Computed values

crystal; case; functional; remark; ¹⁷O quadrupolar coupling constant C_Q [MHz]
a-InGaZnO4; "O atom (bonded to 1 In and 2 Ga; 2.92 Å from the defect) at an O vacancy holding one H (charge +1; as H on metal; the missing O was bonded to 1 In and 3 Zn; nearest metals Zn at 1.8 Å, Zn at 2.0 Å, In at 2.2 Å, Zn at 2.6 Å and Ga at 3.3 Å)"; LAK on r2SCAN geometries; "such values missed their lab check; a learned potential made the glass"; 4.59